Computed values

Q: What does transition-state theory on r2SCAN+rVV10 give for a single Fe adatom on one-layer MoS2 (remark: this method missed its lab check on barriers)?
A: The k_hop per path along the easiest direction (T = 25 °C) is 0.57 s⁻¹, the k_hop per path along the easiest direction (T = 100 °C) is 240 s⁻¹, the k_hop per path along the easiest direction (T = 250 °C) is 240000 s⁻¹ and the k_hop per path along the easiest direction (T = 400 °C) is 1.1e+07 s⁻¹.

Task: estimate the transition-state theory on rev-vdW-DF2 with r2SCAN+rVV10's prefactor result for a single Ir adatom on Mo(110), with half a layer of O in threefold hollows (2×1) (remark: the same calculation in r2SCAN+rVV10 missed its lab check on barriers; the adatom is metastable, as it's lower once it enters or rearranges the surface).
Answer: k_hop per path along the easiest direction (T = 25 °C) 2.3e-05 s⁻¹, k_hop per path along the easiest direction (T = 100 °C) 0.059 s⁻¹, k_hop per path along the easiest direction (T = 250 °C) 460 s⁻¹ and k_hop per path along the easiest direction (T = 400 °C) 66000 s⁻¹

Q: What does transition-state theory on RPBE with rev-vdW-DF2's prefactor give for a single Au adatom on θ-TaN(0001), with a full layer of NH in the places of the next N (remark: the same calculation in r2SCAN+rVV10 missed its lab check on barriers; the program warned about an electronic state; an idealized termination; only a scale, as the barrier is under 3 kT)?
A: The k_hop per path along the easiest direction (T = 25 °C) is 4.2e+11 s⁻¹, the k_hop per path along the easiest direction (T = 100 °C) is 4.4e+11 s⁻¹, the k_hop per path along the easiest direction (T = 250 °C) is 4.6e+11 s⁻¹ and the k_hop per path along the easiest direction (T = 400 °C) is 4.7e+11 s⁻¹.

Task: estimate the transition-state theory on rev-vdW-DF2 result for a single Cu atom adsorbed on clean RuO2(110) (remark: the same calculation in r2SCAN+rVV10 missed its lab check on barriers).
Answer: k_hop per path along the easiest direction (T = 25 °C) 4.2e+07 s⁻¹, k_hop per path along the easiest direction (T = 100 °C) 3.9e+08 s⁻¹, k_hop per path along the easiest direction (T = 250 °C) 4.9e+09 s⁻¹ and k_hop per path along the easiest direction (T = 400 °C) 2e+10 s⁻¹

Q: What does transition-state theory on RPBE with r2SCAN+rVV10's prefactor give for an isolated Mo adatom on Ru(0001) whose top layer contains Au at a fraction of 1/4 (remark: not checked against measurements; the added element's arrangement is assumed)?
A: The k_hop per path along the easiest direction (T = 25 °C) is 4.3e-18 s⁻¹, the k_hop per path along the easiest direction (T = 100 °C) is 4.8e-12 s⁻¹, the k_hop per path along the easiest direction (T = 250 °C) is 3.7e-05 s⁻¹ and the k_hop per path along the easiest direction (T = 400 °C) is 0.25 s⁻¹.

Task: estimate the transition-state theory on PBEsol with r2SCAN+rVV10's prefactor result for an isolated Cu adatom on W(110) whose top layer contains Sb at a fraction of 1/4 (remark: not checked against measurements; the added element's arrangement is assumed).
Answer: k_hop per path along the easiest direction (T = 25 °C) 0.39 s⁻¹, k_hop per path along the easiest direction (T = 100 °C) 150 s⁻¹, k_hop per path along the easiest direction (T = 250 °C) 140000 s⁻¹ and k_hop per path along the easiest direction (T = 400 °C) 6.3e+06 s⁻¹

Q: What does transition-state theory on RPBE with r2SCAN+rVV10's prefactor give for a single Cu adatom on the Au(111) surface (remark: the same calculation in r2SCAN+rVV10 missed its lab check on barriers)?
A: The k_hop per path along the easiest direction (T = 25 °C) is 5e+10 s⁻¹ and the k_hop per path along the easiest direction (T = 100 °C) is 1.1e+11 s⁻¹.

Task: estimate the transition-state theory on RPBE with PBEsol's prefactor result for a single Cu adatom on Cu(100) with 25% of the surface-layer atoms replaced by Mo (remark: not checked against measurements; the added element's arrangement is assumed).
Answer: k_hop per path along the easiest direction (T = 25 °C) 300000 s⁻¹, k_hop per path along the easiest direction (T = 100 °C) 8e+06 s⁻¹, k_hop per path along the easiest direction (T = 250 °C) 3.4e+08 s⁻¹ and k_hop per path along the easiest direction (T = 400 °C) 2.7e+09 s⁻¹